First-principles data

| Formula | Case | Theory | Remark | BE(Hf 4f7/2) relative to E_vac of the surface prior to adsorption (single-line experimental calibration) [eV] |
|---|---|---|---|---|
| OH-terminated amorphous HfO2 (6.7 OH nm⁻²) | surface Hf atom (bonded to 5 O; 3.1 Å below the adsorbate-free surface's top heavy atom) beside reacted SiH2 (turned into H3OSi (with OH from the slab, on O)), surface coverage 0.84 nm⁻² | PBEsol ΔSCF on r²SCAN+rVV10 geometries | its lab check passed, but had no case like this; one small patch, and a learned potential made the glass; its calibration, in a metal, may not carry over; other products may be lower; less sure, as electrons probably drifted into a level that the hole pulls down; less sure for a transition metal in a compound | 20.05 |